{"formula": "ordered K2Se1.5S1.5", "sg": "P1", "xc": "HSE06+D3(BJ)", "remark": "doubtful: it includes the strain energy of another functional's geometry", "energy of mixing ΔE_mix (reference states: K2S3 and K2Se3, both in space group Cmc21) [meV atom⁻¹]": 29.09}